Calculated properties

ωB97X-D3(BJ) run on gas-phase reaction HCl + SiH3OSiOSiH3 → SiHCl(OSiH3)2, second reactant: a molecular model of a twofold Si, which is a silylene; surface modeled: silica finished: length of the first reactant's hydrogen–chlorine bond undergoing reaction = 1.28 angstrom, MBO of the reacting H–Cl bond in reactant 1 = 0.99
ωB97X-D3(BJ) run on the transition state of the gas-phase reaction WCl5 + SiF(OH)(OSiH3)2 → W(OSiF(OSiH3)2)Cl4 + HCl, doublet path; second reactant: a molecular model of a silanol beside a fluoride; surface modeled: silica finished: length of the developing hydrogen–chlorine bond = 1.48 angstrom, MBO of the forming H–Cl bond = 0.60